DFT results

With SevenNet-0 (machine-learned potential), we obtain for La2IrGe in P21/m (remark: doubtful: it relaxed to a cell whose proportions differ from the given one's by over 8%; without LO-TO splitting) a maximum zone-center phonon frequency (no LO-TO splitting) of 166 cm-1.

Calculations on CdB<sub>2</sub>O<sub>4</sub> in No. 87 with MACE-MPA-0 (machine-learned potential) (remark: without LO-TO splitting) yield a maximum zone-center phonon frequency (no LO-TO splitting) of 1089 cm-1.

Calculations on VNb<sub>2</sub>Ta<sub>2</sub>C<sub>5</sub> in No. 160 with MACE-MPA-0 (machine-learned potential) (remark: without LO-TO splitting) yield a maximum zone-center phonon frequency (no LO-TO splitting) of 671 cm-1.

Calculations on Ba3CaPb2O8 in P-3m1 with MACE-MPA-0 (machine-learned potential) (remark: without LO-TO splitting) yield a maximum zone-center phonon frequency (no LO-TO splitting) of 689 cm-1.

With WC, we obtain for Rb<sub>2</sub>GeBr<sub>4</sub> in No. 139 (remark: without LO-TO splitting) a maximum zone-center phonon frequency (no LO-TO splitting) of 132 cm-1.

Calculations on Zn<sub>2</sub>Pb<sub>3</sub>S<sub>5</sub> in No. 119 with DFT-PBEsol (remark: without LO-TO splitting) yield a maximum zone-center phonon frequency (no LO-TO splitting) of 278 cm-1.

Calculations on LiPtLa<sub>2</sub>Mg<sub>4</sub> in No. 38 with DFT-PBEsol (remark: without LO-TO splitting) yield a maximum zone-center phonon frequency (no LO-TO splitting) of 353 cm-1.

Calculations on Co<sub>2</sub>Fe<sub>2</sub>Mn in No. 42 with SevenNet-0 (machine-learned potential) (remark: doubtful: it relaxed to a cell whose proportions differ from the given one's by over 8%; without LO-TO splitting) yield a maximum zone-center phonon frequency (no LO-TO splitting) of 345 cm-1.

Calculations on V<sub>2</sub>HfN in No. 65 with SevenNet-l3i5 (machine-learned potential) (remark: without LO-TO splitting) yield a maximum zone-center phonon frequency (no LO-TO splitting) of 558 cm-1.

Calculations on La<sub>2</sub>Mg<sub>2</sub>Sb<sub>2</sub>P in No. 139 with MACE-MPA-0 (machine-learned potential) (remark: without LO-TO splitting) yield a maximum zone-center phonon frequency (no LO-TO splitting) of 519 cm-1.

Calculations on InAl<sub>5</sub>As<sub>3</sub>Bi<sub>3</sub> in No. 156 with DFT-PBEsol (remark: without LO-TO splitting) yield a maximum zone-center phonon frequency (no LO-TO splitting) of 349 cm-1.

Calculations on YPtSn in F-43m with MACE-MPA-0 (machine-learned potential) (remark: without LO-TO splitting) yield a maximum zone-center phonon frequency (no LO-TO splitting) of 131 cm-1.